Calculated properties

We ran DFT (r2SCAN) on Rh substituting for Al at the Σ3 (112)[1-10] symmetric tilt grain boundary in RhAl with the CsCl structure (substituting on the most compressed Al site, one antisite atom per 0.87 nm²) (remark: not checked against measurements) and found that its energy of the segregated solute minus that of the solute on a substitutional site in bulk RhAl is 0.02 eV.